Calculated properties

r2SCAN run on c-silicon, substitutional C adjacent to a Ni interstitial defect, charge 0, Cs symmetry, atom: the defect's C, with 4 Si as neighbours (remark: further local modes may be missing) finished: largest eigenvalue of the on-site force-constant matrix (all other atoms held fixed) = 14.3 eV/Å², self-force constant along the middle principal axis with the rest of the lattice frozen = 13.9 eV/Å², on-site IFC (softest axis, other atoms fixed) = 13.3 eV/Å²